Al2Co (P-3m1, No. 164); rVV10; lowest q = 0 optical phonon frequency ν_opt (minus sign if imaginary) 168.3 cm^-1
indium monotelluride (InTe), atomically thin sheet, strained -1% along both in-plane axes; PW91; lowest q = 0 optical phonon frequency ν_opt (minus sign if imaginary) 27.14 cm^-1
NiRu3 (P-6m2, No. 187), (0001) in-plane biaxial strain of +2%; PET-OMat-S (machine-learned potential); lowest q = 0 optical phonon frequency ν_opt (minus sign if imaginary) 129.6 cm^-1
CuInS (Cmme, No. 67); SevenNet-l3i5 (machine-learned potential) (remark: doubtful: it relaxed to a cell whose proportions differ from the given one's by over 8%); lowest q = 0 optical phonon frequency ν_opt (minus sign if imaginary) -47.80 cm^-1
AlInAsP (Pmm2, No. 25), with the lattice vectors of InGaAsP; DFT-PBE; lowest q = 0 optical phonon frequency ν_opt (minus sign if imaginary) 80.29 cm^-1
Sc5N4P (I4/m, No. 87); PET-MAD-S 1.6 (machine-learned potential); lowest q = 0 optical phonon frequency ν_opt (minus sign if imaginary) 135.1 cm^-1
SnSiO4 (Cmmm, No. 65), under biaxial strain of +3% in the (001) plane, other dimensions fixed; CHGNet 0.3.0 (machine-learned potential); lowest q = 0 optical phonon frequency ν_opt (minus sign if imaginary) 145.6 cm^-1
Cd3ZnTe4 (P-43m, No. 215), uniaxial [110] strain of -3.6%, laterally clamped; DFT-PBE; lowest q = 0 optical phonon frequency ν_opt (minus sign if imaginary) -56.77 cm^-1
In5P4As (R3m, No. 160); PET-MAD-S 1.6 (machine-learned potential); lowest q = 0 optical phonon frequency ν_opt (minus sign if imaginary) 35.02 cm^-1
FeSe, sheet, +1% uniaxial strain along a shortest lattice vector; DFT (LDA) (remark: doubtful); lowest q = 0 optical phonon frequency ν_opt (minus sign if imaginary) 138.0 cm^-1
Zn2STe (P-4m2, No. 115), under biaxial strain of -2.25% in the (110) plane, other dimensions fixed; Stillinger-Weber (force field); lowest q = 0 optical phonon frequency ν_opt (minus sign if imaginary) 121.2 cm^-1
zinc chromite (ZnCr2O4) (Fd-3m, No. 227), (001) in-plane biaxial strain of -1.2%; DFT-PBEsol (remark: not the ground state); lowest q = 0 optical phonon frequency ν_opt (minus sign if imaginary) 174.4 cm^-1
cubic potassium cadmium fluoride (Pm-3m, No. 221); DFT-PBEsol; lowest q = 0 optical phonon frequency ν_opt (minus sign if imaginary) -46.25 cm^-1
In2AsSb (P3m1, No. 156), under biaxial strain of +3% in the (0001) plane, other dimensions fixed; DFT-PBE; lowest q = 0 optical phonon frequency ν_opt (minus sign if imaginary) 33.76 cm^-1
AgLi5Te3 (P-62m, No. 189); PET-OMAD-S (machine-learned potential); lowest q = 0 optical phonon frequency ν_opt (minus sign if imaginary) -47.05 cm^-1
zinc tin nitride (ZnSnN2) (R3m, No. 160); PET-OMAD-S+D3(BJ) (machine-learned potential); lowest q = 0 optical phonon frequency ν_opt (minus sign if imaginary) 87.81 cm^-1
cubic SrTiO3 (Pm-3m), +4.5% biaxial strain in the (001) plane; DFT-PBE; lowest q = 0 optical phonon frequency ν_opt (minus sign if imaginary) -298.9 cm^-1
lithium hexafluorostannate (Li2SnF6) (P-31m, No. 162); DFT-PBE; lowest q = 0 optical phonon frequency ν_opt (minus sign if imaginary) 165.9 cm^-1; average high-frequency dielectric constant 2.238; mean long-wavelength refractive index 1.496; birefringence (ne − no) 0.004
AlGaAu (F-43m, No. 216); DFT-PBE; lowest q = 0 optical phonon frequency ν_opt (minus sign if imaginary) 156.9 cm^-1
rhombohedral aluminum carbide, under biaxial strain of +4.5% in the (0001) plane, other dimensions fixed; DFT-PBE; lowest q = 0 optical phonon frequency ν_opt (minus sign if imaginary) 169.6 cm^-1
cubic calcium titanate (Pm-3m, No. 221); DFT-PBE; lowest q = 0 optical phonon frequency ν_opt (minus sign if imaginary) -143.2 cm^-1
w-boron nitride, (0001) in-plane biaxial strain of +0.75%; DFT-PBEsol; lowest q = 0 optical phonon frequency ν_opt (minus sign if imaginary) 468.3 cm^-1; average high-frequency dielectric constant 4.587 [expt.: unstrained BN (cubic, F-43m): electronic permittivity 4.5 (300 K)]
L12 AuAg3 (Pm-3m, No. 221), with the lattice vectors of Ag3In; PET-OMAD-S (machine-learned potential); lowest q = 0 optical phonon frequency ν_opt (minus sign if imaginary) 90.44 cm^-1
MgZnO2 (R-3m), -1% biaxial strain in the (0001) plane; DFT-PBE; lowest q = 0 optical phonon frequency ν_opt (minus sign if imaginary) 180.6 cm^-1
Hf2Mo2C3N (R3m); PET-MAD-S 1.6 (machine-learned potential); lowest q = 0 optical phonon frequency ν_opt (minus sign if imaginary) 76.34 cm^-1
HZO (HfZrO4) (I-4m2, No. 119); DFT-r2SCAN; lowest q = 0 optical phonon frequency ν_opt (minus sign if imaginary) 131.1 cm^-1; average high-frequency dielectric constant 3.997; mean long-wavelength refractive index 1.999
Na4SSe (P4/mmm, No. 123), under biaxial strain of +2% in the (001) plane, other dimensions fixed; PET-MAD-S 1.6 (machine-learned potential); lowest q = 0 optical phonon frequency ν_opt (minus sign if imaginary) 108.8 cm^-1
L12 LaSn3 (Pm-3m), +0.75% uniaxial strain along [001]; PET-MAD-S 1.6 (machine-learned potential); lowest q = 0 optical phonon frequency ν_opt (minus sign if imaginary) 41.90 cm^-1
zinc germanium nitride (ZnGeN2) (Pna21, No. 33), with the lattice vectors of ZnSiN2; DFT-PBEsol; lowest q = 0 optical phonon frequency ν_opt (minus sign if imaginary) 119.9 cm^-1; average high-frequency dielectric constant 5.612; mean long-wavelength refractive index 2.369 [expt.: ZnGeN2 (Pna21): refractive index 2.46 (film, at 632.8 nm, along c, ellipsometry)]
In3Ni2 (P-3m1, No. 164), under biaxial strain of +2% in the (0001) plane, other dimensions fixed; PET-OMat-S (machine-learned potential); lowest q = 0 optical phonon frequency ν_opt (minus sign if imaginary) 91.96 cm^-1
Ni6FeMn (P4/mmm, No. 123); PET-OMat-S (machine-learned potential); lowest q = 0 optical phonon frequency ν_opt (minus sign if imaginary) 156.4 cm^-1
Al10MoW (P312, No. 149); EAM (force field); lowest q = 0 optical phonon frequency ν_opt (minus sign if imaginary) 46.39 cm^-1